CdZnSn2As4 [I-4, #82], at p = 1.5 GPa by PBE0-1/3 => atomic volume 26.0 Å3/atom
Ir3Ga2B [Pmm2, #25] by PET-OMat-S (machine-learned potential) => minimum optical phonon frequency ω_min at the Γ point (imaginary modes negative) 52.69 cm⁻¹
K2CaTiS4 [P2/m, #10] by r2SCAN => ΔEf -1.73 eV atom⁻¹
Sr2Ga2Al2TeS7 [Cm, #8], uniaxial strain ∥ [100]: +1.2% by PBEsol => total (electronic + ionic) dielectric constant 10.1
V7Cr [I4/mmm, #139] by AM05 => calculated band-gap energy 0.00 eV
PbB2SiO6 [R-3, #148] by DD-r²SCANH => calculated Eg (direct) 7.349 eV
ScCo3B2 [P6/mmm, #191] by HSE06 => density of states within about 0.4 eV of the Fermi energy 0.251 states/eV per atom
Sb4Se3 [R-3m, #166], uniaxial strain ∥ [1-100]: -1% by rev-vdW-DF2 (remark: without LO-TO splitting) => maximum zone-center phonon frequency (no LO-TO splitting) 188 cm⁻¹